[DFT-PBEsol] CoNi3Si8 in Pm-3m, -1.5% biaxial strain in the (001) plane (remark: doubtful): N(E) within ~0.4 eV of EF = 0.166 states/eV per atom
[DFT (LDA)] CdSn3Cu2O6 in P4mm, -2.25% biaxial strain in the (001) plane: N(E) within ~0.4 eV of EF = 0.226 states/eV per atom, max. atomic spin moment ms = 0.000 μ_B
[DFT-PBEsol] Co2ZnSn in P4/mmm, no spin: N(E) within ~0.4 eV of EF = 0.706 states/eV per atom, ΔE vs. the FM-initialized calculation = 1.94 meV per Co atom
[optB88-vdW] As1 B2 N1 in Pm, monoclinic, +4.5% shear strain between [001] and [010]: N(E) within ~0.4 eV of EF = 0.112 states/eV per atom
[DFT-r2SCAN] Hf1 Nb1 S8 V2 in P2/m, monoclinic (remark: doubtful: the cells may be in different spin or electronic states, so their differences needn't come from the stated change): N(E) within ~0.4 eV of EF = 0.594 states/eV per atom
[DFT-PBE] Co1 Ni4 Si10 in Immm, orthorhombic: N(E) within ~0.4 eV of EF = 0.234 states/eV per atom
[LAK] Si5 Sn7 in P3m1, trigonal: N(E) within ~0.4 eV of EF = 0.077 states/eV per atom
[DFT (LDA)] Ti2NbN3 in Immm: N(E) within ~0.4 eV of EF = 0.432 states/eV per atom
[DFT (LDA)] Mo3 S5 Ta1 Te3 in Pm, monoclinic, +1.6% uniaxial strain along [100]: N(E) within ~0.4 eV of EF = 0.306 states/eV per atom
[DFT-PBE] cubic perovskite BaFeO3, no spin (remark: doubtful): N(E) within ~0.4 eV of EF = 1.266 states/eV per atom
[revPBE] C1 Ta1 in P63mc, hexagonal: N(E) within ~0.4 eV of EF = 0.412 states/eV per atom
[optB86b-vdW] LaFe4Sb12 in Im-3 (remark: doubtful): N(E) within ~0.4 eV of EF = 0.372 states/eV per atom, electron spin polarization in an energy window around EF = -42.49 %
[DFT-PBEsol] ordered Hf2Nb0.5Ta2.5Si3 in P3, trigonal (remark: doubtful: the average over energy may be far from the value at the Fermi level itself, and can even change the other way): N(E) within ~0.4 eV of EF = 0.674 states/eV per atom
[rev-vdW-DF2] Mo1 Se4 Sn3 Te4 in P3m1, trigonal: N(E) within ~0.4 eV of EF = 0.511 states/eV per atom
[DFT (LDA)] KCo2Hg9 in P6/mmm: N(E) within ~0.4 eV of EF = 0.773 states/eV per atom, electron spin polarization in an energy window around EF = -50.30 %, max. atomic spin moment ms = 1.279 μ_B
[DFT-r2SCAN] Al2 As3 Ga4 N3 in P3m1, trigonal, -3% biaxial strain in the (0001) plane: N(E) within ~0.4 eV of EF = 0.086 states/eV per atom, total energy per atom referenced to zero strain = 19.13 meV atom⁻¹, mean in-plane normal stress in the tension-positive convention = -6.458 GPa
[DFT (LDA)] ordered Hf0.375Zr0.625N in P-6m2, hexagonal, +1.5% uniaxial strain along [0001], other dimensions held: N(E) within ~0.4 eV of EF = 0.268 states/eV per atom, total energy per atom referenced to zero strain = 4.308 meV atom⁻¹, σ (uniaxial, tension positive) = 8.382 GPa
[DFT (LDA)] C5 Ge3 Si7 Zr1 in Pm, monoclinic: N(E) within ~0.4 eV of EF = 0.128 states/eV per atom
[DFT-r2SCAN] ordered WTaGe1.5Si2.5 in Pm, monoclinic: N(E) within ~0.4 eV of EF = 0.237 states/eV per atom
[rVV10] Al4 In2 N3 Sb3 in P3m1, trigonal, at 6 GPa: N(E) within ~0.4 eV of EF = 0.279 states/eV per atom
[DFT-PBE] C3 Ta1 W1 Zr1 in P-3m1, trigonal, -2.4% uniaxial strain along [1-100]: N(E) within ~0.4 eV of EF = 0.318 states/eV per atom
[DFT-PBEsol] C1 Ge7 in C2/m, monoclinic, +2.25% biaxial strain in the (001) plane, other dimensions held: N(E) within ~0.4 eV of EF = 0.135 states/eV per atom, mean in-plane normal stress in the tension-positive convention = 4.061 GPa
[DFT-r2SCAN] C2 Si1 W1 in Cm, monoclinic, -2.4% biaxial strain in the (001) plane: N(E) within ~0.4 eV of EF = 0.305 states/eV per atom, total energy per atom referenced to zero strain = 22.23 meV atom⁻¹, mean in-plane normal stress in the tension-positive convention = -12.85 GPa
[DFT (LDA)] Se2 Ti1 in Pa-3, cubic, at 2 GPa: N(E) within ~0.4 eV of EF = 0.739 states/eV per atom, enthalpy difference with respect to the octahedral 1T structure = 299.7 meV atom⁻¹
[DFT-PBE] C1 W2 in Pbcn, orthorhombic, -2.4% biaxial strain in the (001) plane, other dimensions held: N(E) within ~0.4 eV of EF = 0.455 states/eV per atom, total energy per atom referenced to zero strain = 38.51 meV atom⁻¹, mean in-plane normal stress in the tension-positive convention = -21.45 GPa
[rev-vdW-DF2] Ge2 Sc2 Te5 in P3m1, trigonal, P3m1 order with 14% unlike pairs: N(E) within ~0.4 eV of EF = 0.364 states/eV per atom, energy per atom referenced to the P-3m1-ordered phase with 29% unlike pairs = 21.90 meV atom⁻¹
[DFT-PBEsol] ordered Zr0.25Ti0.75S2 in P-4m2, tetragonal: N(E) within ~0.4 eV of EF = 0.251 states/eV per atom
[DFT-PBE] Al8 Ta1 Ti3 in Imm2, orthorhombic: N(E) within ~0.4 eV of EF = 0.466 states/eV per atom
[DFT-r2SCAN] Co1 Rh1 Ru2 in Pmm2, orthorhombic: N(E) within ~0.4 eV of EF = 1.020 states/eV per atom, max. atomic spin moment ms = 1.814 μ_B
[DFT-r2SCAN] C1 Ti2 in Fd-3m, cubic: N(E) within ~0.4 eV of EF = 0.492 states/eV per atom, isotropic shear modulus μ (Hill approximation) = 81.34 GPa, Hill Young's modulus EH = 206.3 GPa, single-crystal elastic constant C11 = 205.0 GPa, single-crystal elastic constant C12 = 120.1 GPa, single-crystal elastic constant C44 = 125.5 GPa
[DFT (LDA)] Mn3PtCu2Al6 in P2/m, at 4.5 GPa: N(E) within ~0.4 eV of EF = 0.496 states/eV per atom, electron spin polarization in an energy window around EF = -28.41 %, max. atomic spin moment ms = 1.917 μ_B
[DFT-PBE] N6 Ta1 V5 in P-6m2, hexagonal, on the lattice of TaW5N6: N(E) within ~0.4 eV of EF = 0.227 states/eV per atom